First-principles data

Ge1 Si1 Ta2 Zr2 in Cmcm, #63 by HSE06 → calculated electronic band gap 0.00 eV